At the DFT-LDA level, bilayer MoSSe along the AbA BcB → AbA CaC sliding path (bottom layer S-Mo-Se, top layer Se-Mo-S, read upward) (under 8 GPa of vertical compressive stress, atomic planes lettered upward, capitals mark anions) (remark: not checked against measurements) shows a lattice constant (fixed at the lone layer's) of 3.182 Å, a change in the electrostatic potential step (vacuum above minus below) of 239.8 mV, a switchable 2D polarization (half the magnitude of the change in the vertical dipole per area) of 1.062 pC/m, a sliding barrier of 70.23 meV per unit cell, a sliding barrier per area of 8.011 meV/Å² and a peak interlayer shear stress of 2185 MPa. At the r²SCAN level, O at a vacancy of Os near Os on Al's site in Al3Os2 (I4/mmm) (replacing one 2a Al atom) (remark: it's magnetic in only some functionals) shows a distance from the O defect atom to the nearest Os site of the perfect lattice of 1.32 Å. At the B3LYP-D4/C-PCM with no outer waters level, the water-solvated [Cd(CH2N5)2(H2O)4] complex (distorted octahedral, singlet, ligand bound by 2 ring N; ligand, in any protonation state: 5-aminotetrazolate) shows a highest harmonic wavenumber of 3806 cm-1. At the one-shot HSE06 on r2SCAN+rVV10 orbitals and geometries level, a free-standing (001) film of 6 cation layers cut from polar orthorhombic (Pca21) Hf0.5Zr0.5O2 (polar axis c, Hf and Zr in alternate planes, with 1 HCl taken up on each face per 26 Å² cell, faces named by its polarization as cut) (remark: not checked against measurements; the film left that phase as it relaxed, and what it became depends on the search; sensitive to the arrangement of H; the k-mesh can miss a band edge) shows an electron affinity (polarization's negative face) of 3.13 eV. According to rev-vdW-DF2, the band of the Ga-C stretch of CH3 bonded to Ga and Mo (one mode per cell) at the reacting site after the step GaMe3 → GaMe2* + Me* on uncovered (110) face of molybdenum (A_cell = 1.1 nm²) (remark: the product may have lower forms) has a mean length of the stretching bonds of 2.071 Å. According to PBEsol on HSE06 geometries, Ga on In's site next to N on O's site in bixbyite In2O3 (Ia-3) (charge 0, spin 1/2, on the In site with 6 O at a mean 2.19 Å, about C1 symmetry, nucleus: Ga with 4 O at 1.97 to 2.25 Å and 1 N at 2.00 Å, part of the defect, 2.0 Å from the atom with the most spin) has a quadrupole coupling eQVzz/h of ⁶⁹Ga of -18.0 MHz and a net spin on the atom (in its Voronoi cell) of -0.007 electrons. According to rev-vdW-DF2//r2SCAN+rVV10, the reaction Co(N2H4)* + N2H4(g) → Co(N2H4)2* at the added Co atom (originally bonded to 4 Cl) on CoCl2(10-14) with a single CoCl2 unit added (A = 1.49 nm² per surface cell) (remark: not checked against measurements; its electronic state is in doubt) has a reaction energy of the ligand's uptake of -1.32 eV. At the r2SCAN+rVV10 level, the band of the C-C stretch of CH3 bonded to C (mixed with the rock of CH3 bonded to C; skeletal bend at C bonded to three C and N; the highest in wavenumber of 4 such; 2 modes per cell) at the reacting site before the step O-SiH2(NHtBu)* + H2O → O-SiH2(OH)* + tBuNH2 (earlier: SiH2(NHtBu)2 binds at O-H and loses NHtBu as tBuNH2) on amorphous InGaZnO4 surface carrying 6.9 × 10¹⁴ OH/cm² (A_cell = 1.2 nm²) (remark: such values missed their lab check in r2SCAN+rVV10; one small patch, and a learned potential made the glass) shows a harmonic wavenumber (intensity-weighted mean) of 1242 cm-1. According to r2SCAN+rVV10, Ge(100)-(2×1):Cl (one Cl per dimer atom) with 3.1 O per nm² adsorbed (A = 1.28 nm² per surface cell) (remark: a rebuilt layer, which a real surface needn't reach) has a mean Bader charge before the modification (surface Ge bonded to 1 O of the added atoms) of 0.43 e, a mean Bader charge after the modification (surface Ge bonded to 1 O of the added atoms) of 1.07 e, a mean length of the intact back bonds to Ge before the modification (surface Ge bonded to 1 O of the added atoms) of 2.450 Å and a mean length of the intact back bonds to Ge after the modification (surface Ge bonded to 1 O of the added atoms) of 2.432 Å. At the r²SCAN level, (Mg, W)-codoped w-AlN with Mg on 37.5% and W on 12.5% of cation sites (0 GPa, one Al24Mg18W6N48 quasirandom supercell, spatially uniform +P to −P switching through P6_3/mmc) (remark: not checked against measurements; an electronic state is unsure; a structure wasn't relaxed in its final electronic state; a structure has almost no gap, so the k-mesh may be too coarse; sensitive to the k-mesh or electronic state) shows a switching barrier of 48.1 meV per formula unit and an energy of the reversed state relative to the start, with the dopants left in place of 28.8 meV per formula unit. At the HSE06 on r2SCAN geometries level, an O atom (bonded to 1 In and 3 Ga; 2.82 Å from the defect) at interstitial H (charge -1; as a hydroxyl; nearest metals In at 2.5 Å, In at 2.5 Å, In at 2.5 Å, Ga at 2.9 Å and Ga at 3.1 Å) in amorphous indium-gallium oxide (1:2 In:Ga) (remark: such values missed their lab check; a learned potential made the glass; metals trap two of the electrons, and in HSE06 such forms are almost never as stable as charge +1; includes a lasting rearrangement of the glass) shows a quadrupole coupling C_Q of ¹⁷O of -2.77 MHz. At the LDA on r2SCAN+rVV10 geometries level, a free-standing (0001) film of 6 cation layers cut from wurtzite (P63mc) AlN (2×2 cell, with 3 × (F⁻ added on the positive face and H⁺ added on the negative face) per 33 Å² cell) (remark: not checked against measurements; the bare film is only metastable) shows an energy change from the bare film (per pair of charges put on the faces, taking up HF, negative if favorable) of -5.265 eV. According to RPBE on rescaled rev-vdW-DF2 geometries, Zn_Ta defect at a depth of 0.9 Å in N-terminated ε-TaN(10-11) (remark: the same calculation in rev-vdW-DF2 missed its lab check on pure metals) has a substitution energy (Zn taken from solid Zn, Ta returned to solid Ta) of 1.96 eV and a segregation energy (from the like site 3.3 Å deep, negative if this site is favored) of -1.37 eV. At the HSE06 + one-dimensional multiphonon theory level, a niobium-on-indium substitution (Nb_In) in zincblende indium(III) phosphide (F-43m) (net spin moment: 0 μB for charge +2, 1 μB for charge +1) (remark: other routes probably dominate; such values missed their lab check badly, and real capture can be far faster) shows a direct multiphonon capture cross-section at 300 K (hole capture at charge +1) of 6.4e-20 cm², a direct multiphonon capture cross-section at 150 K (hole capture at charge +1) of 3.2e-20 cm², a direct multiphonon capture cross-section at 450 K (hole capture at charge +1) of 7.8e-20 cm², a direct multiphonon capture coefficient at 300 K (hole capture at charge +1) of 9e-13 cm³/s and an activation energy of the capture cross-section near 300 K (hole capture at charge +1) of 0.02 eV. At the harmonic transition-state theory on RPBE//rev-vdW-DF2 level, the MoSi2(110) surface step SiBrCl2(a) → SiBrCl(a) + Cl(a) (tetragonal phase, Mo/Si-terminated) shows a log10 of the forward rate constant in s⁻¹ (200 °C) of 11.5, a log10 of the forward rate constant in s⁻¹ (300 °C) of 11.7, a log10 of the forward rate constant in s⁻¹ (400 °C) of 11.8 and a log10 of the backward rate constant in s⁻¹ (300 °C, per site at unit coverages) of 9.3. According to r²SCAN, an O atom (bonded to 1 In, 1 Ga and 1 Zn; 3.42 Å from the defect) at interstitial H (charge -1; as a hydroxyl; nearest metals Zn at 2.4 Å, Zn at 2.4 Å, Zn at 2.4 Å, Ga at 2.6 Å and In at 2.7 Å) in a-In–Ga–Zn–O with cation ratio In:Ga:Zn = 5:1:6 (remark: such values missed their lab check; a learned potential made the glass; it may ionize in a larger cell; metals trap two of the electrons, and in HSE06 such forms are almost never as stable as charge +1; includes a lasting rearrangement of the glass) has a quadrupole coupling C_Q of ¹⁷O of 3.83 MHz and a field-gradient asymmetry η of 0.55. According to PBEsol on rescaled r2SCAN geometries, boron trapped by the aluminum vacancy in Al3Ru2 (I4/mmm) (Al vacancy plus B, lowest of the inequivalent sites, 4 Ru and 1 Al around it, vacancy formation energy included, B from α-rhombohedral B, removed Al relative to pure Al) (remark: not checked against measurements) has a solution energy (without zero-point energy) of 1.14 eV. At the r2SCAN ΔSCF on r2SCAN+rVV10 geometries level, a surface Cu atom (bonded to 9 Cu, and to C of the adsorbate; 0.1 Å above the adsorbate-free surface's top heavy atom; one of 2 alike) beside intact adsorbed CF2 on bare Cu(111) (coverage 1.14 per nm²) (remark: its lab check passed, but had no case like this) shows a core-level Cu 2p3/2 binding energy (from the Fermi level, calibrated to one measured line) of 932.96 eV, a core-level Cu 2p3/2 binding-energy shift (relative to the substrate's own line) of 0.16 eV, an initial-state part of the Cu 2p3/2 shift (relative to the substrate's own line) of 0.41 eV and a final-state (screening) part of the Cu 2p3/2 shift (relative to the substrate's own line) of -0.25 eV. At the rev-vdW-DF2 level, SiH4(ads) → SiH3(ads) + H(ads) on NiSi2(111) (Si termination, Ni precoverage 13.0 nm⁻²) (lateral cell area: 1.15 nm²) shows a Si-H distance in the transition state (breaking bond) of 2.63 Å, a magnitude of the transition state's imaginary frequency (rigid slab) of 235 cm-1, a net Bader charge on the adsorbate in the transition state of -0.02 e and a zero-point correction to the forward barrier of -0.04 eV. At the HSE06-D3(BJ)//r2SCAN+rVV10 level, the etch reaction SrF2(s) + en(g) → SrF2(en)(g) (en = ethylenediamine) of bulk solid SrF2 (Fm-3m) (remark: only r2SCAN+rVV10 has a lab check's verdict) shows an overall reaction energy per atom removed of 3.16 eV. At the DD-r2SCAN level, a strontium-on-hafnium substitution neighboring a strontium-on-hafnium substitution (Sr_Hf–Sr_Hf) in o-hafnia (Pca21) (global-minimum configuration found for each charge state) (remark: the supercell may bias an open shell's anisotropy; not checked against measurements) shows a slope of the formation energy with tensile biaxial strain in the (001) plane (charge -1, Fermi level at the valence band top) of -473 meV/% and a slope of the formation energy with tensile strain under uniaxial stress along [100] (charge -1, Fermi level at the valence band top) of -102 meV/%. According to r2SCAN+rVV10, the Al(001)/P4mm-BaTiO3(001)/Al(001) junction in short circuit (16 cation planes thick, ending in TiO2 below and BaO above, fcc Al strained to fit the film, started as one domain, polarized away from the top interface, planes counted from the interface that the polarization points away from) (remark: not checked against measurements; an electrode reconstructed) has an out-of-plane polar cation-anion offset in cation plane 7 of 0.12 Å, an out-of-plane polar cation-anion offset in cation plane 8 of 0.13 Å, an out-of-plane polar cation-anion offset in cation plane 9 of 0.10 Å, an out-of-plane polar cation-anion offset in cation plane 10 of 0.11 Å, an out-of-plane polar cation-anion offset in cation plane 11 of 0.07 Å and an out-of-plane polar cation-anion offset in cation plane 12 of 0.06 Å. According to binary-encounter-Bethe (BEB) theory on G0W0 levels//ωB97X-D3(BJ), gaseous BH2(NMe3) (name: dihydrido(trimethylamine)boron) (remark: not checked against measurements) has an electron energy at the peak of the ionization cross section of 69 eV. At the ωB97X-D3(BJ) level, the transition state for gas-phase ligand exchange between TaI5 and BCl3 to give TaClI4 and BCl2I (singlet PES, step 1/2) shows a B-I distance (bond that the reaction forms) of 2.73 Å and a B-I Mayer bond order (bond that the reaction forms) of 0.32. At the r²SCAN level, the molybdenum interstitial (Mo_i) in zirconium orthosilicate (ZrSiO4) (I41/amd) (remark: the spin is unsure; a lower state may be missing) shows a unpaired electrons (charge +6) of 0.0, a unpaired electrons (charge +5) of 1, a unpaired electrons (charge +3) of 3, a unpaired electrons (charge +2) of 2, a unpaired electrons (charge +1) of 1 and a unpaired electrons (charge 0) of 0.0. According to ωB97M-V/SMD//B3LYP-D4 with 12 explicit outer waters and a learned potential's vibrations, the aqueous conversion of [Zn(C5H7NO4)(H2O)4] (octahedral, singlet, ligand bound by 1 amine N and 1 carboxyl O) to [Zn(C5H7NO4)(H2O)2] (trigonal bipyramidal, singlet, ligand bound by 1 amine N and 2 carboxyl O) (balanced by liquid water; ligand, in any protonation state: L-glutamate) (remark: not checked against measurements; unsure by about 10 kJ/mol) has a standard Gibbs energy change at 25 °C of 12.0 kJ/mol. At the HISS level, interstitial N in zinc-blende GaAs (F-43m) (net spin 0 μB at charge +1 and 1 μB at charge 0, in a metastable form at charge +1) (remark: such barriers missed their lab check, and real ones can be far lower) shows a classical capture barrier from the configuration-coordinate curves (hole capture at charge 0) of 0.02 eV and a Marcus capture barrier (hole capture at charge 0) of 0.02 eV. According to DD-r2SCAN, a beryllium-on-gallium substitution neighboring a germanium-on-gallium substitution (Be_Ga–Ge_Ga) in β-gallium(III) oxide (C2/m) (global-minimum configuration found for each charge state) (remark: the supercell may bias an open shell's anisotropy; not checked against measurements) has a lowest principal value of the elastic dipole (positive if it expands the crystal) (charge +1, Fermi level at the valence band top) of -11.8 eV, a middle principal value of the elastic dipole (positive if it expands the crystal) (charge +1, Fermi level at the valence band top) of -9.7 eV and a highest principal value of the elastic dipole (positive if it expands the crystal) (charge +1, Fermi level at the valence band top) of -5.6 eV. According to HSE06 on r2SCAN geometries, a Ga atom (bonded to 5 O; 3.92 Å from the defect) at an O vacancy (charge +2; the missing O was bonded to 1 In and 2 Ga; nearest metals Ga at 2.1 Å, Ga at 2.4 Å, In at 2.5 Å, Ga at 3.6 Å and Ga at 3.6 Å) in amorphous indium-gallium oxide (1:5 In:Ga) (remark: such values missed their lab check; a learned potential made the glass; includes a lasting rearrangement of the glass; the sign means little, as η is near 1) has a quadrupole coupling C_Q of ⁷¹Ga of 13.5 MHz. According to HSE06 on r2SCAN geometries, a Ga atom (bonded to 4 O; 3.68 Å from the defect) at interstitial H (charge +1; as a hydroxyl; nearest metals Ga at 2.4 Å, Ga at 2.6 Å, Zn at 2.6 Å, Ga at 2.6 Å and Zn at 3.2 Å) in amorphous Ga-Zn oxide (Ga:Zn = 2:1) (remark: such values missed their lab check; a learned potential made the glass) has a quadrupole coupling C_Q of ⁷¹Ga of 12.8 MHz. According to GGA-PBEsol, the band of the rock of CH3 bonded to N (mixed with the rock of CH3 bonded to C; the higher in wavenumber of 2 such; one mode per cell) at the reacting site before the step O-Hf(NEtMe)(OH)2* + H2O → O-Hf(OH)3* + HNEtMe (earlier: Hf(NEtMe)4 binds at O-H and loses NEtMe as HNEtMe, then H2O replaces the grafted group's NEtMe with OH, releasing HNEtMe (twice)) on α-cristobalite SiO2(101) slab bearing 4.9 single silanols (≡Si-OH) per square nanometer of surface (A_cell = 1.6 nm²) (remark: not checked against measurements) has an infrared intensity (per cell, field normal to the surface) of 26 km/mol. According to ωB97X-D3(BJ), the gas-phase silylation TS for CuI + SiHCl3 → Cu(SiCl3) + HI (singlet-state reaction) has a magnitude of the imaginary frequency of 839 cm-1, a Cu-H distance (additional bond between the two reactants) of 1.46 Å, a Cu-H Mayer bond order (additional bond between the two reactants) of 0.59 and a total Hirshfeld charge on the first reactant's atoms of 0.19 e.